copper (Cu) in No. 225, cleavage fracture on a (100) plane decorated with In_Cu substitutional defects, indium sheet concentration 3.92/nm², equivalent to 1 in every 4 primitive planar cells, neutral supercell, split at an interlayer distance of 1.79 Å by r2SCAN+rVV10 on r2SCAN geometries (remark: the same calculation in r2SCAN missed its lab check) => segregation energy per In atom from the bulk to the relaxed fracture surface (negative for an embrittler) -1.29 eV, change in relaxed work of separation ΔW_sep/W_sep,0 relative to the pure crystal -19.9 %